First-principles data

cubic BaMg₂F₆ (Fd-3m) | r2SCAN | electronic contribution to the dielectric constant from r2SCAN 2.13
orthorhombic LiMg₃(PO₄)(P₂O₇) (Pnma) | r2SCAN | electronic contribution to the dielectric constant from r2SCAN 2.50
orthorhombic BiHfTaO₆ (Pna2₁) | r2SCAN | electronic contribution to the dielectric constant from r2SCAN 5.25
orthorhombic RbNi(SeH)Se (Cmce) | r2SCAN | electronic contribution to the dielectric constant from r2SCAN 6.43
monoclinic Si₃O₅(OH)₂ (C2/c) | r2SCAN | electronic contribution to the dielectric constant from r2SCAN 2.30
chalcopyrite BeGeP₂ | r2SCAN | electronic contribution to the dielectric constant from r2SCAN 9.57
monoclinic TlInTeSe (Cm) | r2SCAN | electronic contribution to the dielectric constant from r2SCAN 9.04
monoclinic As₂O₃ (Cc) | r2SCAN | electronic contribution to the dielectric constant from r2SCAN 3.57
KAuO2 (Cmcm) | r2SCAN | electronic contribution to the dielectric constant from r2SCAN 3.48
monoclinic Sr₂Mg₃H₁₀ (C2/m) | r2SCAN | electronic contribution to the dielectric constant from r2SCAN 3.97
rhombohedral Tl₂PbTe₂ (R-3m) | r2SCAN | electronic contribution to the dielectric constant from r2SCAN 18.18
PbCl2 (P-62m) | r2SCAN | electronic contribution to the dielectric constant from r2SCAN 5.09 [measured: PbCl2 (Pnma): electronic permittivity = 4.5 (square of refractive index)]
matlockite-type SrBrF (P4/nmm) | r2SCAN | electronic contribution to the dielectric constant from r2SCAN 3.03
Bi2CdS4 (C2/m) | r2SCAN | electronic contribution to the dielectric constant from r2SCAN 10.26
tetragonal Cs₂LiBr₃ (I-4m2) | r2SCAN | electronic contribution to the dielectric constant from r2SCAN 2.89
monoclinic Ca₂Al₂(B₂O₅)(BO₃)₂ (C2/c) | r2SCAN | electronic contribution to the dielectric constant from r2SCAN 3.02
monoclinic Rb(HF)F·H₂O (Pc) | r2SCAN | electronic contribution to the dielectric constant from r2SCAN 2.01
monoclinic ordered Ga₀.₅Al₀.₅GeTe (P2₁/m) | r2SCAN | electronic contribution to the dielectric constant from r2SCAN 9.24
rhombohedral Mg₂PI (R-3m) | r2SCAN | electronic contribution to the dielectric constant from r2SCAN 6.41
rhombohedral Na₅AuAs₂ (R-3m) | r2SCAN | electronic contribution to the dielectric constant from r2SCAN 7.45
tetragonal BaWO₄ | r2SCAN | electronic contribution to the dielectric constant from r2SCAN 3.23
double perovskite Sr₂LuSbO₆ (P2₁/c) | r2SCAN | electronic contribution to the dielectric constant from r2SCAN 3.77
tetragonal perovskite KNbO₃ | r2SCAN | electronic contribution to the dielectric constant from r2SCAN 5.04 [measured: KNbO3 (Amm2): electronic permittivity = 4.69]
rhombohedral La₂CdS₂I₄ (R-3m) | r2SCAN | electronic contribution to the dielectric constant from r2SCAN 4.79
trigonal Cs₃AcV₂O₈ (P-3m1) | r2SCAN | electronic contribution to the dielectric constant from r2SCAN 3.19
orthorhombic Ba₂SiO₄ | r2SCAN | electronic contribution to the dielectric constant from r2SCAN 3.35
rhombohedral SrHf(BO₃)₂ (R-3) | r2SCAN | electronic contribution to the dielectric constant from r2SCAN 3.13
rhombohedral Li₅ZnSnSb (R3m) | r2SCAN | electronic contribution to the dielectric constant from r2SCAN 15.65
rhombohedral Ca₂AsCl (R-3m) | r2SCAN | electronic contribution to the dielectric constant from r2SCAN 5.24
cubic ordered Mg₀.₂₅Zn₀.₇₅Te (P-43m) | r2SCAN | electronic contribution to the dielectric constant from r2SCAN 7.04
Rb3AuC4 (I4/mmm) | r2SCAN | electronic contribution to the dielectric constant from r2SCAN 2.70
orthorhombic K₂PdBrF₃ (Amm2) | r2SCAN | electronic contribution to the dielectric constant from r2SCAN 2.86